Calculated properties

compound, case, method, remark, "ΔBE (Si 2p, same atom, with defect minus without) [eV]", initial-state component of the Si 2p CLS vs. the same atom in the defect-free cell [eV], final-state relaxation contribution to the Si 2p BE shift vs. the same atom with no defect [eV]
model structure 3 for the SiO2-on-Si(001) system, Si atom (bonded to 1 O at 1.64 Å and 3 Si at 2.33 to 2.35 Å; 2.9 Å from the defect's centre; 2.4 Å into the Si from the interface) at a regular Si-Si bond with added F (charge -1; 0.4 Å into the Si from the interface) in a stack, PBEsol ΔSCF on HSE06 geometries, "atoms' shifts narrowly missed their lab check; one small model of the interface; the passivant doesn't stay bonded at the defect; the named bond stays whole, and another breaks; the frozen core made Si's shifts 12% too large in test molecules", -0.26, -0.25, -0.01